Computed values

hydrogenated a-SiC containing 42 atom % H (Si₄₀C₄₄H₆₀ supercell), one NO molecule, deepest energy well in a single cell, centered 2.39 Å from the closest atom of the undisturbed matrix, with a closest contact of 2.42 Å between O and H by rev-vdW-DF2 on r2SCAN+rVV10 geometries (remark: not checked against measurements; the glass is a bond-switching model; the search can miss sites where the gas takes an electron or reacts) -> solution energy (relative to the free gas, negative if bound) -0.19 eV
TiSi₂ (space group Fddd), interstitial molybdenum atom (Moᵢ) by RPBE on r2SCAN geometries (remark: not checked against measurements; it pushes an atom of Ti off its site) -> dissolution energy of Mo, referenced to bulk Mo 2.68 eV
a-Si₂N₂O, one H2 molecule, deepest energy well in a single cell, centered 2.7 Å from the closest atom of the undisturbed matrix, with a closest contact of 2.36 Å between H and N by PBE0-D3(BJ) on r2SCAN+rVV10 geometries (remark: not checked against measurements; a learned potential made the glass) -> solution energy (relative to the free gas, negative if bound) -0.12 eV
an extra Mo atom in porous organosilicate glass (SiCOH) with two methyl groups to three Si, charge 0, mean over cells' lowest sites by r2SCAN (remark: not checked against measurements; the glass is a bond-switching model) -> dissolution energy relative to bulk Mo 4.69 eV, solution energy relative to an isolated Mo atom -0.92 eV
a-Si:H with 10 at.% H (H₁₂Si₁₀₈ model), one Ne atom, deepest energy well in a single cell, centered 2.47 Å from the closest atom of the undisturbed matrix, with a closest contact of 2.41 Å between Ne and H by r2SCAN+rVV10 (remark: not checked against measurements; a learned potential made the glass; bonds of the glass change) -> solution energy (relative to the free gas, negative if bound) 0.15 eV, change in zero-point energy on dissolution 0.01 eV
H-free a-SiO_xC_y with 9 at.% C (cell composition Si₄₂C₁₀O₆₄), one Kr atom, at one cell's lowest site, centred 3.46 Å from the nearest atom of the undisturbed glass, closest contacts Kr to O 3.47 Å and Kr to O 3.61 Å by r2SCAN+rVV10 (remark: not checked against measurements; the glass is a bond-switching model) -> solution energy (relative to the free gas, negative if bound) -0.32 eV, change in zero-point energy on dissolution 0.00 eV
Al₂Cu (space group I4/mcm), gold-for-aluminum substitution (Au_Al) by optB86b-vdW on r2SCAN geometries (remark: not checked against measurements) -> defect formation energy of dissolved Au, chemical potentials fixed by bulk Au and bulk Al 0.10 eV
Mo₂N (space group I4₁/amd), cobalt-for-nitrogen substitution (Co_N) by RPBE on r2SCAN geometries (remark: not checked against measurements; the host's order may not be its lowest; the perfect host can distort, which makes this less sure; the ideal crystal is unstable in this method) -> dissolution energy of Co with bulk Co and N₂ as reference states 3.30 eV
Ta₂N (space group P-31m), Cl trapped at a vacancy of Ta, 5 Ta and 4 N around the Cl atom, energy to form the vacancy counted, Cl₂ gas as the Cl source, removed Ta placed in a pure Ta reservoir by r2SCAN+rVV10 on rescaled r2SCAN geometries (remark: not checked against measurements) -> solution energy E_sol excluding zero-point energy 2.92 eV, ZPE-corrected solution energy (ZPE from r2SCAN) 2.95 eV
Ti₅Si₃ (space group P6₃/mcm), aluminum-for-silicon substitution (Al_Si), rich conditions defined by equilibrium with the elemental solids or by vacancy formation energies falling to zero, other intermetallic or compound phases disregarded by r2SCAN (remark: not checked against measurements) -> solution energy of Al under Ti-rich conditions, relative to bulk Al -0.80 eV, solution energy of Al under Si-rich conditions, relative to bulk Al 1.37 eV
an extra Ga atom in amorphous silicon oxycarbide with 9% C and no H, charge +2, Fermi level at mid-gap, mean over cells' lowest sites by r2SCAN+rVV10 on r2SCAN geometries (remark: not checked against measurements; the glass is a bond-switching model; charge or spin leaves the guest in some cells) -> dissolution energy relative to bulk Ga 3.19 eV, solution energy relative to an isolated Ga atom 0.16 eV
an extra La atom in organosilicate glass (SiCOH) with one methyl group to three Si, charge +1, Fermi level at mid-gap, mean over cells' lowest sites by HSE06 on r2SCAN geometries (remark: not checked against measurements; the glass is a bond-switching model) -> solution energy relative to an isolated La atom -5.29 eV
an extra Ga atom in hydrogenated amorphous silicon carbonitride (SiCN:H) with 21% H, charge +3, Fermi level at mid-gap, mean over cells' lowest sites by r2SCAN (remark: not checked against measurements; the glass is a bond-switching model; the guest binds to a flaw of the glass in some cells; the glass settled further in some cells) -> dissolution energy relative to bulk Ga 2.73 eV, solution energy relative to an isolated Ga atom -0.11 eV
organosilicate glass (SiCOH) with two methyl groups to three Si (modelled as Si27C18O45H54), one HF molecule, at one cell's lowest site, centred 2.61 Å from the nearest atom of the undisturbed glass, closest contact H to O 1.69 Å by r2SCAN+rVV10 (remark: not checked against measurements; the glass is a bond-switching model) -> solution energy (relative to the free gas, negative if bound) -0.54 eV, change in zero-point energy on dissolution 0.07 eV
NiSi (space group Pnma), magnesium-for-nickel substitution (Mg_Ni), rich conditions defined by equilibrium with the elemental solids or by vacancy formation energies falling to zero, other intermetallic or compound phases disregarded by r2SCAN (remark: not checked against measurements) -> solution energy of Mg under Ni-rich conditions, relative to bulk Mg 2.84 eV, solution energy of Mg under Si-rich conditions, relative to bulk Mg 1.90 eV
a-Si₄O₅N₂, one NH3 molecule, deepest energy well in a single cell, centered 2.4 Å from the closest atom of the undisturbed matrix, with a closest contact of 2.04 Å between N and Si by PBE0-D3(BJ) on r2SCAN+rVV10 geometries (remark: not checked against measurements; a learned potential made the glass) -> solution energy (relative to the free gas, negative if bound) -0.84 eV